First-principles data

We ran r2SCAN meta-GGA on VNi2Pd6 (space group C2/m) and found that its net magnetic moment μ is 0.08 μ_B/atom.
When Ac2AgUS6 (space group R3) is calculated with r2SCAN+rVV10, the net magnetic moment μ is 0.00 μ_B/atom.
We ran r2SCAN meta-GGA on BaTi4S8 (space group R-3m) and found that its net magnetic moment μ is 0.04 μ_B/atom.
When UBi (space group Pm-3m) is calculated with r2SCAN+rVV10, the net magnetic moment μ is 1.53 μ_B/atom.